DFT results

otherwise H-covered Si(001)-(2×1) with SB steps (rebonded), reaction Si2H6(g) → SiH3* + SiH3* (dissociative adsorption; SiH3 goes to the Si atom and SiH3 to the Ge atom) at two neighbouring rebonded atoms at a step's foot (bare Si and bare Ge), lateral cell area of 4.73 nm² by r2SCAN+rVV10 (remark: this method missed its lab check on barriers) → activation barrier (from the adsorbed state) 0.35 eV, transition-state energy (relative to the separated reactants) -0.17 eV, reverse barrier 2.35 eV
fluorinated α-Al2O3(0001) with 15.3 F/nm², ligand transfer F* + Ga(CH3)3 → CH3* + GaF(CH3)2, which hands CH3 to a top Al atom (originally bonded to 3 O and 3 F), A = 1.37 nm² per surface cell by ωB97M-V//r2SCAN+rVV10 (remark: r2SCAN+rVV10 missed its lab check on barriers) → activation barrier (from the adsorbed state) 1.62 eV, transition-state energy (relative to the separated reactants) 1.20 eV
amorphous Si3N4 with 4.3 NH2 and 4.3 NH per nm², carrying the product of Mo(PhEt)2 → Mo(PhEt)* + PhEt, reaction Mo(PhEt)* + H2 → Mo(H2)* + PhEt (with further changes of bonds, with the co-reactant's H-H bond parted), slab cell with a surface area of 1.16 nm² by rev-vdW-DF2//r2SCAN+rVV10 (remark: not checked against measurements; a lower path may exist; its edge-sharing tetrahedra may be unusually reactive; one patch of a glass that a learned potential made; other bonds change too; the precursor's own reaction is doubtful; the saddle covers only part of the step; the slab has a lower form) → activation barrier (from the adsorbed state) 1.55 eV, transition-state energy (relative to the separated reactants) 1.43 eV
alpha-cristobalite SiO2 (101) surface, single silanol coverage 4.9 /nm², reaction O-ZrCl3* + NH3 → O-ZrCl2(NH2)* + HCl (co-reactant's ligand exchange; following O-H* + ZrCl4 → O-ZrCl3* + HCl; the grafted Zr is bonded to one O and one OH of the surface), lateral cell area of 1.63 nm² by RPBE//r2SCAN+rVV10 (remark: r2SCAN+rVV10 missed its lab check on barriers) → activation barrier (from the adsorbed state) 1.69 eV, transition-state energy (relative to the separated reactants) 0.98 eV, reverse barrier (from the adsorbed products) 0.02 eV, overall barrier (largest rise from any state to a later one, desorption included) 1.69 eV